Calculated properties

compound	system	functional	remark	formation energy of the Ru vacancy [eV]	formation energy of the Ru self-interstitial [eV]
grain boundary self-diffusion along the (10-12)[1-210] symmetric tilt boundary in hcp Ru	-	RPBE	the same calculation in r2SCAN missed its lab check	1.53	3.72
Ru self-diffusion along the coincidence interface of Ru(0001) with N-terminated WC-type TaN(0001)	matched at 16:13 surface cells, rotated by 13.9°, TaN strained by 2.2% and 2.2%	PBEsol	the same calculation in r2SCAN missed its lab check; an idealized interface	0.73	5.20